Computed values

1. a single W adatom at a B step (with a triangular microfacet) of Ir(111): transition-state theory on RPBE with r2SCAN+rVV10's prefactor (remark: the same calculation in r2SCAN+rVV10 missed its lab check on barriers; the search for paths was incomplete; the adatom is metastable, as it's lower once it enters or rearranges the surface; a saddle lies slightly off the traced path) rate per path of hopping on the terrace (25 °C) 50 s⁻¹, rate per path of hopping on the terrace (100 °C) 7300 s⁻¹, rate per path of hopping on the terrace (250 °C) 2.2e+06 s⁻¹, rate per path of hopping on the terrace (400 °C) 5.1e+07 s⁻¹